* La4Mg3O9 (space group Cmc21), Ca on La's site: r²SCAN, against HSE06's band edges depth of the impurity acceptor level above the top of the valence band 0.96 eV, ionisation energy of the defect's deepest level with respect to the closer band edge 0.96 eV
* Hf3Pt3In2Sb (space group Imm2): PBEsol formation energy per atom -0.84 eV/atom
* CaMn$_{2}$O$_{6}$Sr (space group Pmn2$_{1}$, no. 31): HSE06 calculated minimum direct energy gap 2.33 eV, volumetric mass density 5.27 g cm⁻³, ΔE vs. competing phases 55 meV per atom
* CoIr$_{2}$ (space group P6$_{3}$/mmc, no. 194): LDA maximum atomic magnetic moment μ$_{max}$ 1.43 μB, saturation magnetization 0.00 T, magnitude of the spin polarization at the Fermi level 0.00 %, magnetic energy difference ΔE = E$_{other}$ − E$_{FM}$ (lowest-energy other order) -36 meV per magnetic atom
* Al$_{3}$Lu$_{2}$Os (space group P6$_{3}$/mmc, no. 194): r²SCAN volume 19.4 Å^3/atom
* AsSbSc$_{3}$ (space group P4/nmm, no. 129): PBEsol formation energy per atom -0.99 eV/atom
* Se$_{2}$Si$_{3}$TeZr$_{3}$ (space group Cmm2, no. 35): r²SCAN+rVV10 volumetric mass density 5.93 g cm⁻³, ΔE vs. competing phases 11 meV per atom, cohesion energy 5.58 eV/atom, N(E$_{F}$) 0.12 per eV per atom
* As$_{3}$Br$_{2}$ClZn$_{6}$ (space group I2$_{1}$2$_{1}$2$_{1}$, no. 24), Zn-site Li: r²SCAN+rVV10, against HSE06's band edges position of the defect's donor level below E$_{CBM}$ 1.34 eV, energy of the defect's acceptor level (E$_{VBM}$ = 0) 0.99 eV, ionisation energy of the defect's deepest level with respect to the closer band edge 0.99 eV